First-principles data

At the PBEsol level, a PdNiGe<sub>2</sub>(100) slab (No. 31) (5.3 Å thick film) shows a γ<sub>surf</sub> of 1.48 J/m2.
According to PBEsol, an AgAl<sub>3</sub>(11-20) slab (No. 187) (13.0 Å thick film) has a γ<sub>surf</sub> of 1.12 J/m2.
According to SevenNet-0 (machine-learned potential), the (100) surface plane of BaSi (barium monosilicide) (No. 63) (10.1 Å thick film) has a γ<sub>surf</sub> of 0.43 J/m2.
At the PBE level, the (001) surface of PdTeSe (C2/m) (11.5 Å film) shows a γ<sub>surf</sub> of 0.36 J/m2.
According to PBE, the (001) surface of AlPO4 (P21) (9.0 Å film) has a γ<sub>surf</sub> of 0.89 J/m2.
At the PBEsol level, the (110) surface of OsRuB4 (Pmm2) (4.9 Å film) shows a γ<sub>surf</sub> of 2.46 J/m2.
At the PBE level, a CoNiSi<sub>4</sub>(11-20) slab (No. 166) (5.7 Å thick film) (remark: doubtful: it includes the strain energy of another functional's geometry) shows a γ<sub>surf</sub> of 1.59 J/m2.
According to SevenNet-l3i5 (machine-learned potential), the (001) surface of TiO2 (Pnma) (4.5 Å film) has a γ<sub>surf</sub> of 0.77 J/m2. Measurements on TiO2 (rutile, P42/mnm) find a mean surface energy of 2.2 J/m² (anhydrous surface).
At the LDA (VWN) level, an epsilon-hafnium dihydride(100) slab (No. 139) (6.9 Å thick film) (remark: doubtful: it includes the strain energy of another functional's geometry) shows a γ<sub>surf</sub> of 2.22 J/m2.
At the PBE level, a CrB-type zirconium monosilicide(010) slab (14.9 Å thick film) shows a γ<sub>surf</sub> of 2.00 J/m2.
According to r2SCAN, the (11-20) surface of LaAgO2 (P63/mmc) (3.8 Å film) (remark: doubtful: it includes the strain energy of another functional's geometry) has a γ<sub>surf</sub> of 0.68 J/m2.
At the PET-OMAD-S (machine-learned potential) level, the (110) surface of rock-salt AgCl (Fm-3m) (15.4 Å film) shows a γ<sub>surf</sub> of 0.38 J/m2.
According to LDA (VWN), a B2 GaCo(110) slab (No. 221) (16.3 Å thick film) (remark: doubtful: it includes the strain energy of another functional's geometry) has a γ<sub>surf</sub> of 1.92 J/m2.
According to rev-vdW-DF2, a NaCl-type strontium selenide(110) slab (13.2 Å thick film) (remark: doubtful: it includes the strain energy of another functional's geometry) has a γ<sub>surf</sub> of 0.87 J/m2.
According to r2SCAN, a TiVGe<sub>2</sub>Si<sub>2</sub>(100) slab (No. 5) (6.3 Å thick film) (remark: doubtful: it includes the strain energy of another functional's geometry) has a γ<sub>surf</sub> of 1.69 J/m2.
According to PBE, a CoNiGeSi(010) slab (No. 26) (17.3 Å thick film) (remark: doubtful: it includes the strain energy of another functional's geometry) has a γ<sub>surf</sub> of 2.29 J/m2.
At the PBEsol level, an Ir<sub>3</sub>Rh(100) slab (No. 139) (5.7 Å thick film) shows a γ<sub>surf</sub> of 3.19 J/m2.
According to PBEsol, a Li<sub>5</sub>Bi(10-10) slab (No. 155) (9.1 Å thick film) (remark: doubtful: it includes the strain energy of another functional's geometry) has a γ<sub>surf</sub> of 0.51 J/m2.
At the PET-OMat-S (machine-learned potential) level, a MgAlB<sub>4</sub>(100) slab (No. 71) (4.6 Å thick film) shows a γ<sub>surf</sub> of 2.43 J/m2.
According to RPBE, a MgSi(010) slab (No. 2) (17.3 Å thick film) (remark: doubtful: it includes the strain energy of another functional's geometry) has a γ<sub>surf</sub> of 0.71 J/m2.
At the PBE level, a MoSiC<sub>2</sub>(11-20) slab (No. 186) (4.7 Å thick film) shows a γ<sub>surf</sub> of 1.71 J/m2.
At the PET-OMat-S (machine-learned potential) level, an ordered Hg<sub>0.8</sub>Zn<sub>0.2</sub>Se(11-20) slab (No. 160) (8.5 Å thick film) shows a γ<sub>surf</sub> of 0.11 J/m2.
At the PBEsol level, the (11-20) surface of ZrNb3C4 (R-3m) (4.8 Å film) shows a γ<sub>surf</sub> of 3.53 J/m2.
At the PET-OMAD-S (machine-learned potential) level, a CoNi<sub>2</sub>Si<sub>6</sub>(100) slab (No. 139) (5.7 Å thick film) shows a γ<sub>surf</sub> of 1.69 J/m2.